Simulation summary

[HSE06] rhombohedral Sb2Te3 (space group R-3m), Se on Te's site, on the 3a site with 6 Sb neighbours at a mean 3.17 Å (remark: this method missed its lab check): only stable charge = 0.00 e
[r2SCAN+rVV10 with HSE06 band edges] BiSbTe3 (space group P2/m), Ir on Bi's site, an ordered alloy (remark: this method missed its lab check): only stable charge = 0.00 e
[HSE06] cubic cadmium sulphide (space group F4̄3m, #216), Sr substituting for Cd (Sr_Cd): only stable charge = 0.00 e
[r2SCAN+rVV10 with HSE06 band edges] ordered AlSb₀.₇₅As₀.₂₅ (space group P4̄3m, #215), N substituting for As (N_As), ordered alloy: only stable charge = 0.00 e
[r2SCAN with HSE06 band edges] rhombohedral BTO, Zr substituting for Ti (Zr_Ti): only stable charge = 0.00 e
[HSE06] ordered GeSe₀.₂₅S₀.₇₅ (space group P1̄, #2), Ba substituting for Ge (Ba_Ge), ordered compound, not a random alloy, Wyckoff site 2i, 3 × S at d_avg = 2.44 Å: only stable charge = 0.00 e
[HSE06] luzonite Ga₀.₇₅Al₀.₂₅As (space group P4̄3m, #215), B substituting for Ga (B_Ga), ordered alloy: only stable charge = 0.00 e
[r2SCAN+rVV10 with HSE06 band edges] galena (lead(II) sulfide), interstitial Pd atom (Pdᵢ) (remark: a lower state may be missing; a further charge may be stable; this method missed its lab check): only stable charge = 0.00 e
[HSE06] ordered In₀.₅Al₀.₅P (space group P4̄m2, #115), Ce substituting for In (Ce_In) (remark: not checked against measurements): only stable charge = 0.00 e
[HSE06] ordered Ga₀.₁₂₅Al₀.₈₇₅N (space group Cm, #8), Sc substituting for Ga (Sc_Ga), ordered alloy: only stable charge = 0.00 e
[DD-RSH-CAM] rhombohedral bismuth telluride, O substituting for Te (O_Te), 6c site, 3 Bi and 2 Te neighbors at an average distance of 3.36 Å (remark: this method missed its lab check): only stable charge = 0.00 e
[HSE06] orthorhombic germanium selenide, Ba substituting for Ge (Ba_Ge): only stable charge = 0.00 e
[DD-RSH-CAM] MgZn7Se8 (space group F-43m), Ni on Mg's site, an ordered alloy (remark: this method missed its lab check): only stable charge = 0.00 e
[r2SCAN+rVV10 with HSE06 band edges] Ge4Se3S (space group P-1), O on Se's site, an ordered alloy, on the 2i site with 3 Ge neighbours at a mean 2.56 Å (remark: a further charge may be stable): only stable charge = 0.00 e
[DD-RSH-CAM] zincblende zinc selenide (space group F4̄3m, #216), Ca substituting for Zn (Ca_Zn): only stable charge = 0.00 e
[HSE06] rocksalt lead selenide, S substituting for Se (S_Se) (remark: this method missed its lab check): only stable charge = 0.00 e
[r2SCAN+rVV10 with HSE06 band edges] zinc-blende InSb (space group F-43m), interstitial Pt (remark: a lower state may be missing; a further charge may be stable; this method missed its lab check): only stable charge = 0.00 e